Simulation summary

O vacancy close to the interface of polar 4H-SiC surfaces with nitrided SiO₂, 2.0 Å inside amorphous SiO₂ from interface 1 between nitrided SiO₂ and the (0001) Si face of 4H-SiC, 2-fold Si-coordinated site
functional: DFT (r2SCAN)
remark: one site in one model; the carrier is trapped on other atoms nearby; its rebonding leaves an atom further out short of a bond; the same calculation in HSE06 missed its lab check
E(+2/+1) − E_V in terms of the 4H-SiC valence band edge: 0.89 eV
E(+1/0) − E_V in terms of the 4H-SiC valence band edge: 1.91 eV